At the DFT (r2SCAN) level, the 72 Ga atoms in Ga$_{2}$O$_{3}$ in the amorphous state (quenched structure 8, no defects) (remark: not checked against measurements; a learned potential made the glass) shows a standard deviation over atoms of the initial-state Ga 1s shift of 0.23 eV, a lowest initial-state Ga 1s binding-energy shift (relative to their mean) of -0.56 eV and a highest initial-state Ga 1s binding-energy shift (relative to their mean) of 0.47 eV.